Calculated properties

rev-vdW-DF2 gives the reaction Al(CH3)2Cl* → Al(CH3)Cl* + CH3* on Al-terminated γ-TiAl(110) precovered with 4.4 N(CH3)2 per nm² (surface cell area 1.37 nm²) (remark: this method missed its lab check on clean surfaces' barriers) an activation barrier from the adsorbed reactant of 1.08 eV and an energy of the transition state relative to the gas-phase reactant of 0.58 eV.

harmonic transition-state theory on optB88-vdW//rev-vdW-DF2 gives the reaction Al(acac)Cl2* → Al(acac)Cl* + Cl* on Al-terminated Ni2Al3(10-11) (acac: acetylacetonate) (remark: the same calculation in rev-vdW-DF2 missed its lab check on barriers) a log10 of the forward rate constant in s⁻¹ (200 °C) of 11.6, a log10 of the forward rate constant in s⁻¹ (300 °C) of 11.8, a log10 of the forward rate constant in s⁻¹ (400 °C) of 11.9, a log10 of the backward rate constant in s⁻¹ (300 °C, per site at unit coverages) of 8.9 and a log10 of the reaction probability per collision from the gas (300 °C) of 0.0.

r2SCAN + T-matrix and Boltzmann transport predicts that Bi on the Ga site in monoclinic gallium sesquioxide (octahedral Ga site, neutral charge state, defect concentration 1 × 10²⁰ cm⁻³) (remark: this method missed its lab check; the longest shear waves are probably too slow) has a mean phonon-defect scattering rate (1 THz) of 3.6 ns⁻¹.

TASK on r2SCAN+rVV10 geometries gives ferroelectric orthorhombic (Pca2_1) Hf0.5Zr0.5O2(001) sandwiched between RuAl(110) electrodes under short-circuit conditions (8 cation planes thick, ordered alloy, CsCl-type RuAl strained to fit the film, abrupt single-domain model, polarization counted from cubic fluorite, with 1/2 O removed and 1/2 F added for each outermost cation at its top interface, at the bottom electrode) (remark: the same calculation in r2SCAN+rVV10 missed its lab check; includes any change in the interface's bonding) a change in the electron barrier on polarization switching (pointing away from the electrode minus toward it) of 0.01 eV.

r²SCAN gives an In atom (neighbours O at 2.13, 2.20, 2.23, 2.23, 2.28 and 2.39 Å; nearest metal Zn at 2.87 Å; 2.4 Å from the defect) at an O vacancy (charge +2; the missing O was bonded to 4 In; nearest metals In at 1.8 Å, In at 2.4 Å, In at 2.9 Å, In at 3.0 Å and Zn at 3.2 Å) in indium zinc oxide (amorphous, 5 In per 1 Zn) (remark: such values missed their lab check, which had only other elements; a learned potential made the glass) a quadrupole coupling C_Q of ¹¹⁵In of -222 MHz and a field-gradient asymmetry η of 0.44.

DD-RSH-CAM predicts that the Fe interstitial in ferroelectric orthorhombic hafnium(IV) oxide (remark: a lower state may be missing; this method missed its lab check on levels) has an emission width at 300 K (electron capture at charge +3) of 0.74 eV.

LC-ωPBE-D3(BJ)/SMD//B3LYP-D4 gives the attack of the HO2⁻ anion on the Si-N bond of the silicon nitride model cluster Si(NH2)F2-N(SiH3)2 in aqueous solution, cleaving it with the O-O bond of the anion preserved (explicit solvation by 3 further H2O, 1 mol dm⁻³ etchant, associative mechanism as an alternative to the lowest route found) (remark: this method missed its lab check; rough, as a constrained structure stands in for a saddle; ωB97M-V's Si-N barriers are far below those from measured etch rates) a Gibbs energy barrier at 25 °C (largest rise from the reactants or any minimum reached first) of 49.8 kJ/mol.

r²SCAN predicts that a Ga atom (bonded to 4 O; 3.90 Å from the defect) at an O vacancy (charge 0; the missing O was bonded to 1 In, 1 Ga and 1 Zn; nearest metals In at 1.8 Å, Ga at 2.0 Å, Zn at 2.2 Å, In at 3.3 Å and In at 3.5 Å) in amorphous oxide with a metal composition of In:Ga:Zn = 2:3:1 (remark: not checked against measurements; a learned potential made the glass; includes a lasting rearrangement of the glass; with the core hole its sign may differ) has an initial-state Ga 1s binding-energy shift (relative to its element's mean in the defect-free film) of 0.17 eV and an initial-state Ga 1s binding-energy shift (relative to the same atom without the defect) of -0.14 eV.

r2SCAN-D4/SMD//B3LYP-D4 predicts that the aqueous cleavage of the Si-O bond of Si(OSi(OH)3)F2-OSi(OH)3 (a cluster model of SiO2) by HF2⁻ (3 further explicit waters, etchant at 1 mol/L, an alternative to the lowest path found, associative path) (remark: this method missed its lab check; rough, as a constrained structure stands in for a saddle) has a Gibbs energy barrier at 25 °C (largest rise from the reactants or any minimum reached first) of 28.5 kJ/mol.

HSE06 predicts that a pair made of N on the O site and Mg on the Zr site in monoclinic zirconium(IV) oxide (charge 0, spin 1/2, on the O site with 3 Zr at a mean 2.09 Å, about C1 symmetry, nucleus: N with 1 O at 1.37 Å, 2 Zr at 2.24 to 2.26 Å and 1 Mg at 2.39 Å, part of the defect and with the most spin) has an isotropic ¹⁴N hyperfine coupling a of 29.4 MHz, an axial ¹⁴N hyperfine coupling b (A∥ = a + 2b) of 36.2 MHz, a quadrupole coupling eQVzz/h of ¹⁴N of -6.49 MHz, a field-gradient asymmetry η of 0.46, a net spin on the atom (in its Voronoi cell) of 0.707 electrons and a net s spin on the atom (in its PAW sphere) of 0.019 electrons.

r2SCAN on HSE06 geometries predicts that a pair made of a C monovacancy and vanadium on the Si site in 4H-carborundum (4H polytype, charge -2, spin 1/2, on the hexagonal site of C and the quasi-cubic site of Si, about Cs symmetry, nucleus: Si with 4 C at 1.85 to 1.90 Å, 2.99 Å from the atom with the most spin, mean of 2 alike) (remark: the isotropic part lacks core polarization) has an isotropic ²⁹Si hyperfine coupling a of -24.4 MHz and an axial ²⁹Si hyperfine coupling b (A∥ = a + 2b) of -0.85 MHz.

RPBE//rev-vdW-DF2 gives the reaction Ni(iPr-dad)2* + O* → Ni(CH3CH(CH3)NCHCHNC(CH3)CH3)(iPr-dad)* + OH* on Ni(111) (iPr-dad: 1,4-diisopropyl-1,4-diazabutadiene) (remark: this method puts whole depositions too far uphill; close to its periodic image, so may depend on the cell's size) a reaction energy (each species adsorbed separately) of -0.40 eV.

r2SCAN+rVV10 gives the band of the N-C stretch of CH3 bonded to N (mixed with the rock of CH3 bonded to N; N-C stretch of CH2 bonded to C and N; the 2nd highest in wavenumber of 3 such; one mode per cell) at the reacting site after the step Hf(NEtMe)4 → Hf(NEtMe)3* + NEtMe* on p(2×2) asymmetric-dimer phase of bare Ge(100) (cell area 1.3 nm²) (remark: the product may have lower forms) a mean length of the stretching bonds of 1.453 Å, a Cartesian force constant between the bond's two atoms (along the bond) of 19.5 eV/Å² and a share of the named motion in the band of 29 %.

HSE06 on r2SCAN geometries predicts that a Zn atom (bonded to 4 O; 3.35 Å from the defect) at an O vacancy (charge +2; the missing O was bonded to 1 In and 3 Zn; nearest metals Zn at 2.0 Å, Zn at 2.1 Å, Zn at 2.5 Å, In at 2.8 Å and In at 2.9 Å) in indium zinc oxide (amorphous, 1 In per 2 Zn) (remark: such values missed their lab check; a learned potential made the glass; includes a lasting rearrangement of the glass) has a quadrupole coupling C_Q of ⁶⁷Zn of 12.9 MHz.

rev-vdW-DF2 predicts that the elementary step HCl* → Cl* + H* on the Si-terminated NbSi2(10-12) surface bearing 9.1 pre-adsorbed Cl per nm² (surface cell area 1.53 nm²) (remark: this method missed its lab check on clean surfaces' barriers; the surface itself rearranges; the layer rearranges into a lower form than its reference; the layer has a lower arrangement that the search missed; counts from the reactant's rearranged layer; the search may have missed a lower arrangement of the layer; may include a further rebuilding of the surface) has an activation barrier from the adsorbed reactant of 0.86 eV.

PBEsol predicts that the band of the Ta-N stretch of N bonded to two C and Ta (2 modes per cell) at the reacting site after the step Ta(NMe2)5 → Ta(NMe2)4* + NMe2* on bare Ru(0001) (1.0 nm² cell) (remark: not checked against measurements; another conformer than in r2SCAN+rVV10; the product may have lower forms) has an infrared intensity (per cell, field normal to the surface) of 2.3 km/mol.

r²SCAN predicts that an O atom (bonded to 1 In and 3 Ga; to 1 In and 2 Ga without the defect; 3.31 Å from the defect) at an O vacancy (charge +2; the missing O was bonded to 2 In and 1 Ga; nearest metals Ga at 2.6 Å, In at 2.6 Å, In at 2.8 Å, In at 3.2 Å and In at 3.4 Å) in indium gallium oxide (amorphous, 2 In per 1 Ga) (remark: not checked against measurements; a learned potential made the glass; includes a lasting rearrangement of the glass; without the cell's charged background, about 0.2 eV higher per unit of positive charge; with the core hole its sign may differ) has an initial-state O 1s binding-energy shift (relative to its element's mean in the defect-free film) of 0.49 eV and an initial-state O 1s binding-energy shift (relative to the same atom without the defect) of 0.22 eV.

PBEsol gives Ca solute at the Cu(111)∥bcc-Ta(110) CSL interface (areal solute density 1/0.78 nm⁻², commensurate 14:10 surface cells, θ = 10.2°, ε(Ta) = 3.1%, -2.7%) (remark: the same calculation in r2SCAN missed its lab check; an idealized interface, with no sites tried inside the Ta; the conductor would break within itself first) a Rice-Wang change in the work of separation per solute atom (negative if embrittling) (solute on the Ta fracture surface) of -1.82 eV.

RPBE on rescaled r2SCAN geometries gives a free-standing 1.3 nm thick (0001) film of TaN (P-6m2) (9 atomic layers, both faces Ta-terminated, with 6.7 O atoms/nm² adsorbed in an ordered layer on the top face, 300 K, current along [1-100]) (remark: not checked against measurements; a slightly lower magnetic state may exist) a ballistic conductance per width of 7.67 G₀/nm, a ballistic conductance per cross-sectional area of 0.453 ×10¹⁵ S/m², a ratio to the bulk's ballistic conductance per area of 11.0 and a ratio to the bulk's conductivity (at the same constant relaxation time) of 10.0.

PBEsol on r2SCAN geometries gives an extra Ag atom in amorphous Al3O3N (charge 0, mean over cells) (remark: not checked against measurements; a learned potential made the glass) a barrier to migrate 10 Å from its lowest site of 2.10 eV.

HSE06 gives Ge on Al's site next to Ti on Al's site in wurtzite AlN (P63mc) (charge -1, spin 1/2, about Cs symmetry, nucleus: Al with 4 N at 1.86 to 1.90 Å, 3.32 Å from the atom with the most spin, mean of 2 alike) (remark: the isotropic part lacks core polarization) a principal ²⁷Al hyperfine value (smallest in size) of 13.5 MHz, a principal ²⁷Al hyperfine value (middle in size) of 14.0 MHz and a principal ²⁷Al hyperfine value (largest in size) of 17.4 MHz.

ωB97M-V/C-PCM//B3LYP-D4 predicts that Si–H bond cleavage in SiH2(OH)-H by F⁻ in aqueous solution (3 additional explicit H₂O, etchant at 1 mol L⁻¹, associative reaction path) (remark: this method missed its lab check; no saddle was found, so a constrained structure stands in for it; in ωB97M-V/SMD it lies below a neighboring minimum, so is no barrier from that side) has a Gibbs energy of the second transition state relative to the separated reactants (Si-H breaks, 25 °C) of 68.1 kJ/mol.

HSE06 predicts that an As dangling bond (backed by two Ga and one As) with added F near the interface of Al2O3 on As-terminated GaAs(001) (depth 1.2 Å in GaAs from interface 2, between its lower As-terminated (001) face and Al2O3) (remark: one site in one model; the site was built around H, so may be tight; a lower structure may be missing; the passivant doesn't stay bonded at the defect; the defect moves or rebonds away from this site; not checked against measurements) has a binding energy (positive if bound) relative to interstitial F 8.9 Å into the GaAs (Fermi level at the VBM of GaAs) of 1.61 eV.

DD-PBE0 on HSE06 geometries gives a pair made of N on the O site and Al on the La site in A-lanthanum sesquioxide (charge +2, spin 1/2, on the O site with 4 La at a mean 2.39 Å, about C1 symmetry, nucleus: La with 7 O at 2.32 to 2.78 Å, 3.54 Å from the atom with the most spin) (remark: the isotropic part lacks core polarization) an isotropic ¹³⁹La hyperfine coupling a of 9.94 MHz and an axial ¹³⁹La hyperfine coupling b (A∥ = a + 2b) of 3.74 MHz.